Simulation summary

Sc₅Pb₃ on a 6H-SiC(000-1) substrate by r²SCAN with HSE06 band edges (remark: this method failed its lab check) → electron injection barrier 0.82 eV, hole injection barrier 2.09 eV
film of Ru(0001) on Ta₃N₅(110) (pseudobrookite type) by r²SCAN+rVV10 with HSE06 band edges → electron injection barrier 0.49 eV
body-centered cubic K(100)/tetragonal BaZrN₂(001) by r²SCAN+rVV10 with HSE06 band edges (remark: this method failed a lab check: a barrier's change between two metals on one substrate) → electron injection barrier 0.45 eV, hole injection barrier 1.53 eV
tetragonal TaO₂(110)/monoclinic Y₂SiO₅(20-1) by r²SCAN+rVV10 with HSE06 band edges (remark: this method failed a lab check: a barrier's change between two metals on one substrate) → electron injection barrier 1.77 eV, hole injection barrier 4.79 eV
orthorhombic CoGe₂(110)/cubic CrN(100) by r²SCAN+rVV10 with HSE06 band edges (remark: this method failed a lab check: a barrier's change between two metals on one substrate) → electron injection barrier 0.71 eV, hole injection barrier 0.91 eV
monolayer HfSe2 on V(110) by r²SCAN+rVV10 with HSE06 band edges (remark: this method failed a lab check: a barrier's change between two contacts, against spectra) → electron injection barrier 0.211 eV, hole injection barrier 0.925 eV
V₃Si on a ZnS(110) substrate by r²SCAN with HSE06 band edges (remark: this method failed a lab check: a barrier's change between two contacts on one III–V crystal; this method failed a lab check: a barrier's change between two nitrides or other such compounds on Si or Ge) → electron injection barrier 1.98 eV, hole injection barrier 1.37 eV
WGe₂ on a GaN(0001) substrate by r²SCAN with HSE06 band edges (remark: this method failed its lab check) → electron injection barrier 1.17 eV, hole injection barrier 1.98 eV
YGa₆ on a β-Ga₂O₃(100) substrate by r²SCAN with HSE06 band edges (remark: this method failed its lab check) → electron injection barrier 0.09 eV, hole injection barrier 4.10 eV
film of Al₃Sc(111) on MgO(110) (rock salt type) by r²SCAN+rVV10 with HSE06 band edges → electron injection barrier 2.24 eV
film of Tl(0001) on SiO₂(0001) (quartz structure) by r²SCAN+rVV10 with HSE06 band edges → electron injection barrier 1.56 eV
WGe₂ on a ZnO(000-1) substrate by r²SCAN with HSE06 band edges (remark: this method failed its lab check) → electron injection barrier -0.40 eV, hole injection barrier 2.90 eV